Computed values

r²SCAN+U run on LaFe3(BO3)4 (R32, rhombohedral) finished: highest zone-centre line's slope with pressure = 5.39 cm⁻¹ per GPa, highest zone-centre line's Grüneisen parameter = 0.68, highest Raman-active line's slope with pressure = 5.39 cm⁻¹ per GPa, least Grüneisen parameter of a zone-centre line above 50 cm⁻¹ = -0.61, bulk modulus under hydrostatic pressure = 165 GPa, highest vibration at Γ, without the longitudinal shift = 1307 cm⁻¹